First-principles data

Task: estimate the rev-vdW-DF2 result for the band of the Ga-O stretch of OH bonded to Ga and In (2 modes per cell) at the reacting site after the step O-GaMe2* + H2O → O-GaMe(OH)* + CH4 (earlier: GaMe3 binds at O-H and loses Me as CH4) on InGaZnO4 (amorphous, surface OH: 6.9 nm⁻²) (supercell cross-section 1.2 nm²) (remark: not checked against measurements; one small patch, and a learned potential made the glass; the product may have lower forms).
Answer: absolute IR intensity A per cell (E-field perpendicular to the surface) 63 km/mol